{"compound": "La3Se2S", "space_group": "P-3m1", "method": "r2SCAN+rVV10", "unscreened Drude plasma frequency ħω_p [eV]": 4.89, "lowest plasmon excitation energy [eV]": 11.58, "−ε1/ε2 at 633 nm": 0.90, "absorptance averaged over the solar spectrum in the opaque limit [%]": 41, "luminous transmittance of a 10 nm thick film [%]": 73, "spectral width of the indefinite-permittivity range [eV]": 0.00}
{"compound": "MgMnIrO6", "space_group": "P-31c, trigonal", "method": "r2SCAN+U", "minimum Mn–O interatomic distance [Å]": 1.92, "minimum Ir–O interatomic distance [Å]": 1.93, "minimum Mg–O interatomic distance [Å]": 2.01}
{"compound": "TlPu(SO4)2", "space_group": "C2/m, monoclinic", "method": "r²SCAN", "modulus of the Pu atomic spin moment with SO coupling [μB]": 4.34, "total spin magnetic moment with spin-orbit coupling [μB per formula unit]": 4.87}
{"compound": "RbTlBeF4", "space_group": "P21/m", "method": "r²SCAN", "F 2p PDOS per atom integrated over occupied states": 5.7, "band center ε_2p − E_VBM of occupied F states [eV]": -2.33}
{"compound": "TcPO5", "space_group": "C2/c, monoclinic", "method": "r²SCAN", "minimum P–O interatomic distance [Å]": 1.50, "minimum Tc–O interatomic distance [Å]": 1.81}
{"compound": "ordered Ba0.5Ca0.5Pd", "space_group": "R-3m, rhombohedral", "method": "r²SCAN", "CIE 1976 lightness": 73, "CIELAB red-green coordinate a*": 1, "CIELAB b*": 2, "C*": 3}
{"compound": "K2MnNb6Cl18", "space_group": "R-3, rhombohedral", "method": "r2SCAN+U", "minimum Nb–Cl interatomic distance [Å]": 2.46, "minimum Mn–Cl interatomic distance [Å]": 2.59, "minimum K–Cl interatomic distance [Å]": 3.46}
{"compound": "LaPd2SnSb", "space_group": "P4/nmm", "method": "r²SCAN", "ε″ (interband, 3 eV)": 12, "ε″ (interband, 5 eV)": 8.1}